DFT results

rev-vdW-DF2 gives CH$_3$CCHC(CH$_3$)O* + O* -> CH$_3$CCHC(CH$_2$)O* + OH* on Mo (110) (remark: not checked against measurements) a reaction energy (each species adsorbed separately) of 0.56 eV.

optB88-vdW//r2SCAN+rVV10 gives the reaction TiCl4 → TiCl3* + Cl* at a full inhibitor layer of aniline (bound by aniline → C6H6N* + ½ H2; 1.9 per nm²), less one molecule per cell, on clean (0001) facet of Ru (1.57 nm² cell) (remark: not checked against measurements; other bonds change too) a reaction energy (from the separated reactants to the adsorbed products) of -3.10 eV.

HSE06-D3(BJ)//r2SCAN+rVV10 gives the reaction O-H* + Hf(MeCp)2Me(OMe) → O-Hf(MeCp)2(OMe)* + CH4 (Hf(MeCp)2Me(OMe) = methoxo(methyl)bis(methylcyclopentadienyl)hafnium) at a full inhibitor layer of trimethoxy(propyl)silane (bound by Si(nPr)(OMe)3 + H* → SiC5H13O2* + CH4O; 2.8 per nm²), less one molecule per cell, on amorphous SiO$_2$ film surface with an areal OH density of 4.1/nm² (1.45 nm² cell) (remark: not checked against measurements; a spectator ligand has slipped on or left its metal; one patch of a glass that a learned potential made; the slab has a lower form) a reaction energy (from the separated reactants to the adsorbed products) of -1.40 eV.

optB88-vdW//rev-vdW-DF2 gives the loss of one H atom from adsorbed CH$_3$OH to the Ir(111) surface, leaving CH$_3$O* and H* (remark: not checked against measurements) a reaction energy (each species adsorbed separately) of 0.17 eV.